DFT results

formula	symmetry	case	theory	net magnetic moment of the 16-atom cell under a shear strain of 17.5% [μ_B]	net magnetic moment of the 16-atom cell under a shear strain of 21% [μ_B]	net magnetic moment of the 16-atom cell under a shear strain of 22.8% [μ_B]	net magnetic moment of the 16-atom cell under a shear strain of 24.5% [μ_B]
AlN	P6₃mc	ordered alloy with magnesium at a site fraction x = 1/8 on the aluminum sublattice, wurtzite structure, neutral Al7MgN8 cell of symmetry P3m1, in shear on (10-10) along [-12-10], other stresses relaxed	r2SCAN	0.98	0.96	0.95	0.94